Q: What does DFT (r2SCAN) give for an O atom (bonded to 4 Zn; 3.78 Å from the defect) (the lower in coupling of 2 such) at interstitial H (charge -1; as a hydroxyl; nearest metals Zn at 2.3 Å, Zn at 2.4 Å, Zn at 2.6 Å, Ga at 2.6 Å and Zn at 2.6 Å) in non-crystalline Ga-Zn oxide of metal composition Ga:Zn = 1:5 (remark: such values missed their lab check; a learned potential made the glass; metals trap two of the electrons, and in HSE06 such forms are almost never as stable as charge +1; includes a lasting rearrangement of the glass)?
A: The ¹⁷O QCC (C_Q) is -0.98 MHz and the quadrupolar asymmetry parameter η_Q is 0.43.

Task: estimate the LAK on r2SCAN geometries result for an O atom (bonded to 1 Ga and 3 Zn at 1.88 to 2.11 Å) (the higher in coupling of 2 such) in non-crystalline Ga-Zn oxide of metal composition Ga:Zn = 1:1 (defect-free quenched configuration #4) (remark: such values missed their lab check; a learned potential made the glass).
Answer: ¹⁷O QCC (C_Q) 2.08 MHz

Task: estimate the LAK on r2SCAN geometries result for an O atom (bonded to 3 In and 1 Ga; 3.26 Å from the defect) at an O vacancy with one H 2.2 Å away (charge -1; as H on metal; the missing O was bonded to 2 In and 1 Zn; the metals nearest to the vacant site are In at 1.6 Å, Zn at 1.7 Å, In at 2.4 Å, Ga at 3.3 Å and In at 3.5 Å) in non-crystalline In–Ga–Zn oxide with [In]:[Ga]:[Zn] = 3:1:1 (remark: such values missed their lab check; a learned potential made the glass; it may ionize in a larger cell; metals trap two of the electrons, and in HSE06 such forms are almost never as stable as charge +1).
Answer: ¹⁷O QCC (C_Q) -2.07 MHz

Task: estimate the DFT (r2SCAN) result for an O atom (bonded to 2 In and 1 Zn; 3.15 Å from the defect) at an O vacancy (charge +2; the missing O was bonded to 2 In and 2 Zn; nearest metals In at 2.4 Å, In at 2.5 Å, Zn at 2.6 Å, Zn at 2.6 Å and Zn at 3.4 Å) in non-crystalline In-Zn oxide of metal composition In:Zn = 1:5 (remark: such values missed their lab check; a learned potential made the glass).
Answer: ¹⁷O QCC (C_Q) 5.21 MHz and quadrupolar asymmetry parameter η_Q 0.38

Task: estimate the DFT (r2SCAN) result for an O atom (bonded to 3 Ga; 2.07 Å from the defect) at interstitial H (charge +1; as a hydroxyl; nearest metals Ga at 2.3 Å, Ga at 2.5 Å, Ga at 2.5 Å, Ga at 2.7 Å and Ga at 3.2 Å) in amorphous In-Ga oxide (In:Ga = 1:5) (remark: such values missed their lab check; a learned potential made the glass; the sign means little, as η is near 1).
Answer: ¹⁷O QCC (C_Q) -4.05 MHz and quadrupolar asymmetry parameter η_Q 0.99

Task: estimate the LAK on r2SCAN geometries result for an O atom (bonded to 3 In and 1 Zn; 3.09 Å from the defect) at an O vacancy (charge 0; the missing O was bonded to 4 In; nearest metals In at 1.9 Å, In at 2.3 Å, In at 2.5 Å, In at 2.7 Å and Zn at 3.1 Å) in amorphous In-Zn oxide (In:Zn = 5:1) (remark: such values missed their lab check; a learned potential made the glass; it may ionize in a larger cell).
Answer: ¹⁷O QCC (C_Q) -2.03 MHz

Task: estimate the DFT (r2SCAN) result for an O atom (bonded to 2 In and 2 Ga; to 2 In and 1 Ga without the defect; 2.79 Å from the defect) at an O vacancy holding one H (charge -1; as H on metal; the missing O was bonded to 1 In and 2 Ga; nearest metals Ga at 1.7 Å, Ga at 1.9 Å, In at 2.2 Å, In at 3.2 Å and Ga at 3.5 Å) in non-crystalline In-Ga oxide of metal composition In:Ga = 1:2 (remark: such values missed their lab check; a learned potential made the glass; the structure isn't a minimum in HSE06; metals trap two of the electrons, and in HSE06 such forms are almost never as stable as charge +1).
Answer: ¹⁷O QCC (C_Q) 2.85 MHz and quadrupolar asymmetry parameter η_Q 0.46

Task: estimate the LAK on r2SCAN geometries result for an O atom (neighbours Ga at 1.91 Å (which has 3 O), Zn at 2.06 Å (4 O), In at 2.11 Å (5 O), In at 2.34 Å (6 O); 3.21 Å from the defect) at interstitial H (charge -1; as H on metal; nearest metals Ga at 1.6 Å, Zn at 1.8 Å, In at 2.5 Å, Zn at 2.7 Å and Ga at 3.1 Å) in non-crystalline In–Ga–Zn oxide with [In]:[Ga]:[Zn] = 4:1:1 (remark: such values missed their lab check; a learned potential made the glass; usually not the lowest form at this charge; includes a lasting rearrangement of the glass).
Answer: ¹⁷O QCC (C_Q) 2.34 MHz and quadrupolar asymmetry parameter η_Q 0.85

Task: estimate the HSE06 on r2SCAN geometries result for an O atom (bonded to 1 Ga and 3 Zn; 3.82 Å from the defect) at an O vacancy (charge +2; the missing O was bonded to 1 Ga and 3 Zn; nearest metals Zn at 2.3 Å, Zn at 2.4 Å, Zn at 2.7 Å, Ga at 3.0 Å and Ga at 3.5 Å) in non-crystalline Ga-Zn oxide of metal composition Ga:Zn = 1:2 (remark: such values missed their lab check; a learned potential made the glass).
Answer: ¹⁷O QCC (C_Q) -2.19 MHz

Q: What does LAK on r2SCAN geometries give for an O atom (bonded to 2 Ga and 1 Zn; 3.36 Å from the defect) at two interstitial H from a split H2 (charge 0; as one H on metal and a hydroxyl; the metals nearest to either H are In at 1.9 Å, Zn at 2.4 Å, Zn at 2.4 Å, Zn at 2.5 Å and Zn at 2.5 Å) in amorphous In-Ga-Zn oxide (In:Ga:Zn = 2:1:2) (remark: such values missed their lab check; a learned potential made the glass)?
A: The ¹⁷O QCC (C_Q) is 3.61 MHz.

Q: What does r2SCAN with semicore states give for an O atom (bonded to 3 Ga at 1.82 to 2.03 Å) in non-crystalline In–Ga–Zn oxide with [In]:[Ga]:[Zn] = 1:4:1 (defect-free quenched configuration #3) (remark: such values missed their lab check; a learned potential made the glass)?
A: The ¹⁷O QCC (C_Q) is 3.70 MHz.

Task: estimate the HSE06 on r2SCAN geometries result for an O atom (bonded to 3 In; 2.11 Å from the defect) at interstitial H (charge -1; as a hydroxyl; nearest metals Zn at 2.4 Å, Zn at 2.7 Å, Zn at 2.7 Å, In at 2.8 Å and In at 2.9 Å) in non-crystalline In-Zn oxide of metal composition In:Zn = 2:1 (remark: such values missed their lab check; a learned potential made the glass; it may ionize in a larger cell; metals trap two of the electrons, and in HSE06 such forms are almost never as stable as charge +1; includes a lasting rearrangement of the glass).
Answer: ¹⁷O QCC (C_Q) 5.04 MHz

Q: What does r2SCAN with semicore states give for an O atom (bonded to 1 In and 2 Ga at 1.88 to 2.22 Å) in non-crystalline In-Ga oxide of metal composition In:Ga = 2:1 (defect-free quenched configuration #7) (remark: such values missed their lab check; a learned potential made the glass)?
A: The ¹⁷O QCC (C_Q) is 2.87 MHz.

Task: estimate the HSE06 on r2SCAN geometries result for an O atom (bonded to 1 In and 3 Zn; to 1 In and 2 Zn without the defect; 3.13 Å from the defect) at an O vacancy with one H 3.7 Å away (charge -1; as H on metal; the missing O was bonded to 4 Zn; the metals nearest to the vacant site are Zn at 1.3 Å, Zn at 1.7 Å, Zn at 1.7 Å, Zn at 2.8 Å and In at 3.3 Å) in amorphous In-Zn oxide (In:Zn = 1:3) (remark: such values missed their lab check; a learned potential made the glass; it may ionize in a larger cell; metals trap two of the electrons, and in HSE06 such forms are almost never as stable as charge +1; includes a lasting rearrangement of the glass).
Answer: ¹⁷O QCC (C_Q) 2.26 MHz

Q: What does DFT (r2SCAN) give for an O atom (bonded to 1 In and 2 Ga; 2.76 Å from the defect) at interstitial H (charge +1; as a hydroxyl; nearest metals Ga at 2.4 Å, Ga at 2.5 Å, Ga at 2.5 Å, Ga at 2.6 Å and In at 3.2 Å) in non-crystalline In-Ga oxide of metal composition In:Ga = 1:1 (remark: such values missed their lab check; a learned potential made the glass; the sign means little, as η is near 1)?
A: The ¹⁷O QCC (C_Q) is 4.49 MHz and the quadrupolar asymmetry parameter η_Q is 0.97.

Q: What does r2SCAN with semicore states give for an O atom (bonded to 2 Ga and 1 Zn at 1.85 to 1.96 Å) in non-crystalline Ga-Zn oxide of metal composition Ga:Zn = 5:1 (defect-free quenched configuration #4) (remark: such values missed their lab check; a learned potential made the glass)?
A: The ¹⁷O QCC (C_Q) is -4.11 MHz.

Q: What does DFT (r2SCAN) give for an O atom (bonded to 2 Ga and 1 Zn; 2.90 Å from the defect) at an O vacancy holding one H (charge -1; as H on metal; the missing O was bonded to 1 Ga and 3 Zn; nearest metals Zn at 1.5 Å, Ga at 1.7 Å, Zn at 2.0 Å, Zn at 2.3 Å and Ga at 3.4 Å) in non-crystalline In–Ga–Zn oxide with [In]:[Ga]:[Zn] = 1:3:6 (remark: such values missed their lab check; a learned potential made the glass; metals trap two of the electrons, and in HSE06 such forms are almost never as stable as charge +1)?
A: The ¹⁷O QCC (C_Q) is 5.93 MHz and the quadrupolar asymmetry parameter η_Q is 0.41.

Task: estimate the LAK on r2SCAN geometries result for an O atom (bonded to 3 In and 1 Zn; 3.38 Å from the defect) at an O vacancy (charge 0; the missing O was bonded to 1 In, 1 Ga and 2 Zn; nearest metals In at 1.7 Å, Zn at 1.9 Å, Zn at 2.2 Å, Ga at 2.6 Å and In at 3.6 Å) in amorphous In-Ga-Zn oxide (In:Ga:Zn = 3:2:1) (remark: such values missed their lab check; a learned potential made the glass; includes a lasting rearrangement of the glass).
Answer: ¹⁷O QCC (C_Q) -2.55 MHz

Task: estimate the LAK on r2SCAN geometries result for an O atom (bonded to 1 In, 1 Ga and 2 Zn; 3.22 Å from the defect) at interstitial H (charge +1; as a hydroxyl; nearest metals Zn at 2.4 Å, Zn at 2.5 Å, In at 2.5 Å, Ga at 2.7 Å and In at 2.7 Å) in non-crystalline In–Ga–Zn oxide with [In]:[Ga]:[Zn] = 2:1:3 (remark: such values missed their lab check; a learned potential made the glass; includes a lasting rearrangement of the glass).
Answer: ¹⁷O QCC (C_Q) -2.65 MHz

Q: What does HSE06 on r2SCAN geometries give for an O atom (bonded to 2 In and 2 Zn; 2.60 Å from the defect) at interstitial H (charge +1; as a hydroxyl; nearest metals Ga at 2.4 Å, In at 2.5 Å, In at 2.5 Å, Zn at 2.7 Å and Ga at 2.9 Å) in non-crystalline In–Ga–Zn oxide with [In]:[Ga]:[Zn] = 1:3:2 (remark: such values missed their lab check; a learned potential made the glass)?
A: The ¹⁷O QCC (C_Q) is 2.24 MHz.

Task: estimate the LAK on r2SCAN geometries result for an O atom (bonded to 3 In and 1 Zn at 2.01 to 2.36 Å) in amorphous In-Ga-Zn oxide (In:Ga:Zn = 5:1:3) (defect-free, quenched sample 6) (remark: such values missed their lab check; a learned potential made the glass).
Answer: ¹⁷O QCC (C_Q) -2.74 MHz

Task: estimate the HSE06 on r2SCAN geometries result for an O atom (bonded to 3 In and 1 Ga; 2.79 Å from the defect) at an O vacancy holding one H (charge +1; as H on metal; the missing O was bonded to 3 In and 1 Ga; nearest metals In at 2.0 Å, In at 2.4 Å, Ga at 2.5 Å, In at 2.6 Å and In at 2.8 Å) in non-crystalline In-Ga oxide of metal composition In:Ga = 3:1 (remark: such values missed their lab check; a learned potential made the glass; includes a lasting rearrangement of the glass; the sign means little, as η is near 1).
Answer: ¹⁷O QCC (C_Q) 3.04 MHz

Task: estimate the DFT (r2SCAN) result for an O atom (bonded to 1 In, 1 Ga and 1 Zn; to 1 In, 1 Ga and 2 Zn without the defect; 3.56 Å from the defect) at interstitial H (charge +1; as a hydroxyl; nearest metals Zn at 2.3 Å, Zn at 2.4 Å, Zn at 2.5 Å, Ga at 2.6 Å and In at 2.9 Å) in InGaZnO4 quenched into the amorphous state at 3 K ps⁻¹ (remark: such values missed their lab check; a learned potential made the glass; includes a lasting rearrangement of the glass).
Answer: ¹⁷O QCC (C_Q) 4.55 MHz and quadrupolar asymmetry parameter η_Q 0.63

Task: estimate the DFT (r2SCAN) result for an O atom (neighbours Ga at 1.83 Å (which has 4 O), Ga at 1.88 Å (5 O), Ga at 1.91 Å (4 O); 3.2 Å from the defect) at an O vacancy (charge 0; the missing O was bonded to 2 Ga and 1 Zn; nearest metals Ga at 1.5 Å, Ga at 1.6 Å, Zn at 3.3 Å, Ga at 3.3 Å and Ga at 3.5 Å) in non-crystalline Ga-Zn oxide of metal composition Ga:Zn = 2:1 (remark: such values missed their lab check; a learned potential made the glass).
Answer: ¹⁷O QCC (C_Q) 4.54 MHz and quadrupolar asymmetry parameter η_Q 0.38

Q: What does HSE06 on r2SCAN geometries give for an O atom (bonded to 4 In; 3.50 Å from the defect) at an O vacancy (charge +2; the missing O was bonded to 3 In and 1 Zn; nearest metals In at 2.0 Å, Zn at 2.2 Å, In at 2.2 Å, In at 2.9 Å and Zn at 3.1 Å) in non-crystalline In–Ga–Zn oxide with [In]:[Ga]:[Zn] = 10:1:1 (remark: such values missed their lab check; a learned potential made the glass; includes a lasting rearrangement of the glass)?
A: The ¹⁷O QCC (C_Q) is 1.95 MHz.

Q: What does r2SCAN with semicore states give for an O atom (bonded to 3 In and 1 Zn at 2.00 to 2.20 Å) in non-crystalline In-Zn oxide of metal composition In:Zn = 1:2 (defect-free quenched configuration #4) (remark: such values missed their lab check; a learned potential made the glass; the sign means little, as η is near 1)?
A: The ¹⁷O QCC (C_Q) is 2.06 MHz.

Task: estimate the HSE06 on r2SCAN geometries result for an O atom (bonded to 2 Ga and 1 Zn; 3.74 Å from the defect) at an O vacancy holding two H (charge +2; as one H on metal and a hydroxyl; the missing O was bonded to 1 In, 2 Ga and 1 Zn; nearest metals Ga at 1.8 Å, Ga at 2.3 Å, In at 2.4 Å, Zn at 2.8 Å and Ga at 3.4 Å) in non-crystalline In–Ga–Zn oxide with [In]:[Ga]:[Zn] = 2:3:1 (remark: such values missed their lab check; a learned potential made the glass).
Answer: ¹⁷O QCC (C_Q) 4.71 MHz

Q: What does HSE06 on r2SCAN geometries give for an O atom (bonded to 2 In and 1 Ga; 2.55 Å from the defect) at an O vacancy with one H 2.1 Å away (charge -1; as H on metal; the missing O was bonded to 2 In and 1 Ga; the metals nearest to the vacant site are Ga at 1.5 Å, In at 1.7 Å, In at 2.3 Å, Ga at 3.8 Å and In at 3.9 Å) in non-crystalline In–Ga–Zn oxide with [In]:[Ga]:[Zn] = 2:1:1 (remark: such values missed their lab check; a learned potential made the glass; metals trap two of the electrons, and in HSE06 such forms are almost never as stable as charge +1)?
A: The ¹⁷O QCC (C_Q) is 5.95 MHz.

Task: estimate the DFT (r2SCAN) result for an O atom (bonded to 1 In, 1 Ga and 1 Zn; 2.00 Å from the defect) at interstitial H (charge +1; as a hydroxyl; nearest metals Ga at 2.5 Å, In at 2.6 Å, In at 2.7 Å, Ga at 2.9 Å and Zn at 3.0 Å) in non-crystalline In–Ga–Zn oxide with [In]:[Ga]:[Zn] = 1:1:2 (remark: such values missed their lab check; a learned potential made the glass; the sign means little, as η is near 1).
Answer: ¹⁷O QCC (C_Q) 4.65 MHz and quadrupolar asymmetry parameter η_Q 0.91